{"compound": "(101) surface of α-cristobalite SiO₂ with a single-silanol density of 4.9 nm⁻²", "system": "etch step (*O)SiF(CH3)2 + H2O(g) → *OH + SiF(CH3)2(OH)(g) (H2O breaking the last Si-O back bond), periodic slab with a lateral area of 1.63 nm²", "method": "HSE06-D3(BJ)//r2SCAN+rVV10 with a CCSD(T) cluster correction", "remark": "not checked against measurements", "adsorption energy of the pre-reaction complex (negative if exothermic) [eV]": -0.64, "reaction energy from separated reactants to separated products [eV]": 0.55, "energy of reaction from infinitely separated reactants to surface-bound products prior to desorption [eV]": -0.26, "energy required to desorb the volatile reaction product [eV]": 0.81}